Simulation summary

compound  system  method  thermoelectric power at 900 K and a carrier density of 1e+18 cm⁻³ [μV K⁻¹]  thermoelectric power at 900 K and a carrier density of 1e+19 cm⁻³ [μV K⁻¹]  thermoelectric power at 900 K and a carrier density of 1e+20 cm⁻³ [μV K⁻¹]
alpha-PbO2-type MgF2  negative charge carriers (e⁻)  HSE06 with spin–orbit coupling  -554  -357  -172